Computed values

According to LDA, Ga₂Te₅ in I4/m, No. 87 has an electron effective mass m* of 0.15 m_0.